| Compound | Symmetry | Case | Method | Remark | Orientationally averaged effective hole mass (harmonic average) [m0] | experiment |
|---|---|---|---|---|---|---|
| C4H3RuO4P | Cc | - | rVV10 | doubtful | 5.746 | - |
| copper cadmium mercury bromide Cu4CdHgBr8 | Amm2 | - | LDA | doubtful: the gap is so narrow that the bands may be inverted | 0.356 | - |
| 15R-SiC | - | [11-20], [1-100] shear strain component = +1.5% | r2SCAN+D4 | - | 0.682 | unstrained SiC (α, hexagonal, P63mc): hole mass 1 m_e |
| C5H10N2Te2 | C2/c | - | rVV10 | - | 1.050 | - |